{"compound": "molybdenite (MoS2)", "space_group": "#194", "system": "pair made of Ti substituting for Mo and the H interstitial", "method": "HSE06", "remark": "shallow levels aren't counted", "maximum stable defect charge q [e]": 0, "minimum stable defect charge q [e]": -1}
{"compound": "hexagonal GeO2", "system": "pair made of F substituting for O and P substituting for Ge", "method": "HSE06", "remark": "shallow levels aren't counted", "maximum stable defect charge q [e]": 2}